Calculated properties

compound & symmetry & case & method & remark & result \\
\hline
rhombohedral Ag$_{3}$RhBa$_{4}$ & R-3m, No. 166 & - & GGA-PBEsol & without LO-TO splitting & ω$_{max}$(Γ) 100 cm^-1 \\
trigonal IrRu$_{2}$O$_{6}$ & P-3m1, No. 164 & (0001) in-plane biaxial strain of -0.8% & r²SCAN & - & calculated band gap 0.00 eV \\
CaIrO3 & P6322 & +0.5% biaxial strain in the (0001) plane & DFT-LDA & - & DOS near E$_{F}$ (about ±0.2 eV) 0.550 states/eV per atom \\
triclinic W$_{2}$PbBa$_{3}$O$_{6}$F$_{8}$ & P1, No. 1 & with the lattice vectors of Ba$_{3}$CaW$_{2}$O$_{6}$F$_{8}$ & mBJ & - & calculated minimum direct band gap 4.115 eV \\
MoSSe & P3m1 & - & r2SCAN+D3(BJ) & - & unit-cell parameter a 3.236 Å; cell parameter along the c axis 18.95 Å; mass per unit volume 5.999 g/cm3; nearest-neighbor distance averaged over all atoms 2.458 Å \\
monoclinic AlScLu$_{2}$O$_{6}$ & C2/m, No. 12 & -1.5% uniaxial strain parallel to [010] & HSE & - & electron effective mass m* 0.55 m0 \\
monoclinic Sn$_{2}$Ag$_{3}$ & C2/m, No. 12 & - & r²SCAN & - & DOS near E$_{F}$ (about ±0.2 eV) 0.322 states/eV per atom \\
tetragonal Pt$_{2}$YGe$_{2}$ & P4/nmm, No. 129 & at 6 GPa & rev-vdW-DF2 & - & DOS near E$_{F}$ (about ±0.2 eV) 0.493 states/eV per atom \\
triclinic C$_{5}$H$_{6}$N$_{2}$S$_{5}$ & P-1, No. 2 & - & OFR2 & - & electron effective mass m* 1.43 m0 \\
trigonal PtSn$_{2}$VSe$_{8}$ & P3m1, No. 156 & +0.8% uniaxial strain parallel to [0001] & rVV10 & - & total magnetic moment per atom 0.10 μB per atom \\
MnRu & Pm-3m & - & PBEsol+SOC & - & calculated band gap 0.00 eV \\
CrZn & P4/nmm & - & GGA-PBEsol & - & compression modulus 162 GPa \\